hybrid DFT (HSE06) run on YbPuGe2O7 (C2) finished: calculated smallest valence-to-conduction band separation at the same k-point = 1.80 eV